{"formula": "Nb1 S1 Se1", "case": "two-dimensional structure, under an in-plane biaxial strain of +3%", "xc": "DFT (r2SCAN)", "remark": "doubtful", "work function Φ [eV]": 6.0}
{"formula": "Mo1 S4 Ta1", "case": "two-dimensional structure", "xc": "DFT (LDA)", "work function Φ [eV]": 6.2}